r2SCAN-D4//ωB97X-D3(BJ) gives the gas-phase dissociation SiMe(vinyl) → SiMe + C2H3 (remark: not checked against measurements) a BDE at 0 K of 3.39 eV.

PBE0-D3(BJ)//ωB97X-D3(BJ) gives Br atom loss from gaseous MnBr<sub>3</sub> to form MnBr<sub>2</sub> (remark: not checked against measurements) a BDE at 0 K of 1.26 eV.

r2SCAN-D4//ωB97X-D3(BJ) predicts that the gas-phase dissociation AlMe(NEt2) → Al(NEt2) + CH3 (remark: not checked against measurements) has a BDE at 0 K of 1.76 eV.

ωB97M-V//ωB97X-D3(BJ) gives the gas-phase dissociation ZrH2F2 → ZrH2F + F (remark: not checked against measurements) a BDE at 0 K of 6.90 eV.

r2SCAN-D4//ωB97X-D3(BJ) gives the gas-phase dissociation SiMe2Cl → SiMe2 + Cl (remark: not checked against measurements) a BDE at 0 K of 4.11 eV.

B2GP-PLYP-D3(BJ)//ωB97X-D3(BJ) predicts that the reaction Bi(SH)<sub>3</sub>(g) → Bi(SH)<sub>2</sub>(g) + SH(g) (remark: not checked against measurements) has a BDE at 0 K of 2.31 eV.

ωB97M-V//ωB97X-D3(BJ) predicts that O atom loss from gaseous CoOF to form CoF (remark: not checked against measurements; unsure, as CCSD(T) disagrees; a ground state's spin is unsure; spin-contaminated) has a BDE at 0 K of 4.11 eV.

PBE0-D3(BJ)//ωB97X-D3(BJ) gives the gas-phase dissociation Co(C2Me2)(CO)(NO) → Co(C2Me2)(NO) + CO (C2Me2: 2-butyne) (remark: not checked against measurements) a BDE at 0 K of 1.40 eV.

r2SCAN-D4//ωB97X-D3(BJ) gives the gas-phase dissociation AlH(OMe)2 → Al(OMe)2 + H (remark: not checked against measurements) a BDE at 0 K of 3.48 eV.

ωB97M-V//ωB97X-D3(BJ) gives Cl atom loss from gaseous InCl<sub>2</sub>(OSiH<sub>3</sub>) to form InCl(OSiH<sub>3</sub>) (remark: not checked against measurements) a BDE at 0 K of 3.71 eV.

ωB97M-V//ωB97X-D3(BJ) predicts that the gas-phase dissociation SnPhCl3 → SnPhCl2 + Cl (remark: not checked against measurements) has a BDE at 0 K of 3.76 eV.

ωB97M-V//ωB97X-D3(BJ) predicts that the gas-phase dissociation AuMe(PF3) → Au(PF3) + CH3 (remark: not checked against measurements) has a BDE at 0 K of 3.33 eV.

ωB97M-V//ωB97X-D3(BJ) predicts that the gas-phase dissociation CF2=CFCH=CH2 → CF2CFCHCH + H (parent molecule: 1,1,2-trifluoro-1,3-butadiene) (remark: not checked against measurements) has a BDE at 0 K of 4.83 eV.

r2SCAN-D4//ωB97X-D3(BJ) gives the gas-phase dissociation La(SH)3 → La(SH)2 + SH (remark: not checked against measurements) a BDE at 0 K of 3.97 eV.

PBE0-D3(BJ)//ωB97X-D3(BJ) gives the gas-phase dissociation BiCl3 → BiCl2 + Cl (remark: not checked against measurements) a BDE at 0 K of 3.09 eV.

ωB97M-V//ωB97X-D3(BJ) gives the gas-phase dissociation EtNH2 → NHEt + H (parent molecule: ethylamine) (remark: not checked against measurements) a BDE at 0 K of 4.18 eV.

r2SCAN-D4//ωB97X-D3(BJ) gives the gas-phase dissociation ZnCl2(NMe3) → ZnCl(NMe3) + Cl (remark: not checked against measurements) a BDE at 0 K of 4.63 eV.

r2SCAN-D4//ωB97X-D3(BJ) predicts that the gas-phase dissociation GeCl3(OEt) → GeCl3 + OEt (remark: not checked against measurements; a structure keeps a stray imaginary mode) has a BDE at 0 K of 3.35 eV.

ωB97M-V//ωB97X-D3(BJ) predicts that H atom loss from gaseous SnH<sub>2</sub>Cl to form SnHCl (remark: not checked against measurements) has a BDE at 0 K of 1.59 eV.

B2GP-PLYP-D3(BJ)//ωB97X-D3(BJ) gives the gas-phase dissociation InH2(NHtBu) → InH2 + NHtBu (remark: not checked against measurements) a BDE at 0 K of 3.09 eV.

ωB97M-V//ωB97X-D3(BJ) predicts that the gas-phase dissociation AlMe(NH2)2 → Al(NH2)2 + CH3 (remark: not checked against measurements) has a BDE at 0 K of 3.77 eV.

CCSD(T)//ωB97X-D3(BJ) predicts that the gas-phase dissociation InMe2Cl → InMeCl + CH3 (remark: not checked against measurements) has a BDE at 0 K of 2.67 eV.

PBE0-D3(BJ)//ωB97X-D3(BJ) predicts that the gas-phase dissociation nBuSH → nPr + CH2SH (parent molecule: 1-butanethiol) (remark: not checked against measurements) has a BDE at 0 K of 3.37 eV.

B2GP-PLYP-D3(BJ)//ωB97X-D3(BJ) gives the gas-phase dissociation Al(C5Me5)Me2 → Al(C5Me5)Me + CH3 (remark: not checked against measurements) a BDE at 0 K of 3.22 eV.